{"formula": "rhombohedral zinc indium gallium oxide ZnInGaO4", "sg": "R3m", "case": "Ce_Ga defect, ordered approximant, +1 charged defect, excl. free-carrier scattering, directional avg.", "xc": "PBEsol (partly with r2SCAN force constants) + T-matrix and Boltzmann transport", "remark": "the same calculation in r2SCAN missed its lab check on dopants that give free carriers; the defect's scattering is probably a little low; the real, disordered material conducts heat much less well", "threshold defect concentration (lowering the lattice thermal conductivity at 300 K by 10%) [cm⁻³]": 3.5e+19, "threshold defect concentration (lowering the lattice thermal conductivity at 300 K by 50%) [cm⁻³]": 8.7e+20}
{"formula": "wurtzite GaN", "sg": "P63mc", "case": "Co on Ga's site, charge +2, no free-carrier scattering, averaged over directions", "xc": "r2SCAN + T-matrix and Boltzmann transport", "remark": "this method missed its lab check on dopants that give free carriers; the defect's scattering is probably a little low; the change in the bonds probably reaches beyond the atoms calculated", "threshold defect concentration (lowering the lattice thermal conductivity at 300 K by 10%) [cm⁻³]": 1.4e+19, "threshold defect concentration (lowering the lattice thermal conductivity at 300 K by 50%) [cm⁻³]": 3.5e+20}